## SnSi13 (No. 119), neutral H_i, 28-atom cell, Sn-rich
optB88-vdW results
remark: doubtful: it includes the strain energy of another functional's geometry
defect formation energy: 1.5 eV

## Ag3TeSe3Br (No. 160)
DD-r2SCANH results
computed widest gap near the Fermi level: 1.909 eV
computed gap between filled and empty levels: 1.909 eV

## MoRu6, (001)-cut slab, about 12 Å thick ({210} on the underlying cubic axes), with Ni for the outermost Ru
N12 results
density of states within about 0.2 eV of the Fermi level: 1.118 states/eV per atom

## Ga6Al2P5Sb3 (No. 160), S_P (site 1 of 5), 6.67% S
DFT-PBEsol results
computed gap between filled and empty levels: 0.000 eV

## YRuZn2 (I4/mmm)
DFT-PBEsol results
elastic Debye temperature: 272.1 K

## MgGa2Te4 (No. 121), (101) face, 10.7 Å film
MACE-MPA-0 (machine-learned potential) results
surface energy: 0.2 J/m2

## Pd3Tl2SeS (No. 160)
DFT-PBEsol results
energy of formation: -0.4 eV/atom

## Ba2LaRuS3O3 (No. 42)
SevenNet-l3i5 (machine-learned potential) results
highest zone-centre vibration of the computed cell: 667.1 cm⁻¹

## Ti3TaAl2C2 (No. 156), (11-20) face, 4.6 Å film
DFT-HSE06 results
computed band gap: 0.0 eV

## Ru2BiO6 (No. 162)
DFT-PBEsol results
elastic constant C33: 133.2 GPa
elastic constant C44: 72.77 GPa
Poisson's ratio (Hill average): 0.325
longitudinal speed of sound in a polycrystal: 5.320 km/s
transverse speed of sound in a polycrystal: 2.710 km/s
elastic Debye temperature: 389.9 K

## MgRuAs (No. 189), (10-10) face, 17.3 Å film
HSE12 results
computed band gap: 0.0 eV

## Be2ZnSe3 (No. 9)
DFT-HSE06 results
computed band gap: 3.6 eV